* amorphous Al2O3 with 7.2 F per nm², Cl atom (bonded to Si, and to Al of the surface) of intact adsorbed SiHCl3, coverage 0.90 per nm²: r²SCAN+rVV10 (remark: one small patch, and a learned potential made the glass; the surface is metastable, as it has a lower form; at best metastable, as a reacted form is lower) bond length Cl-Si 2.11 Å, bond length Cl-Al (to the surface) 2.59 Å, height above the adsorbate-free surface's top heavy atom 0.6 Å
* hydroxylated monoclinic HfO2(-111) surface (2.3 terminal OH/nm², 2.3 bridging OH/nm²), Cl atom (in C2H6ClSi; bonded to Si, and to Hf of the surface) of reacted SiMe2Cl2 (split into C2H6ClSi (on Hf and O) and Cl (on Hf)), adsorbate coverage of 0.76 per nm²: r²SCAN+rVV10 (remark: other products may be lower) bond length Cl-Si 2.15 Å, bond length Cl-Hf (to the surface) 2.81 Å, height above the adsorbate-free surface's top heavy atom 0.9 Å
* bare Mo(110) surface, Cl atom (bonded to Si) of intact adsorbed SiH3Cl, adsorbate coverage of 0.89 per nm²: r²SCAN+rVV10 (remark: at best metastable, as a reacted form is lower) bond length Cl-Si 2.06 Å, height above the adsorbate-free surface's top heavy atom 3.9 Å
* Cl-terminated Si0.5Ge0.5(100)-(2×1) (one Cl per dimer atom), surface Cl atom (bonded to Si; 1.2 Å below the adsorbate-free surface's top heavy atom) beside intact adsorbed pyridine, adsorbate coverage of 0.82 per nm²: r²SCAN+rVV10 (remark: one random arrangement of the alloy; a bond of the surface opens) bond length Cl-Si 2.28 Å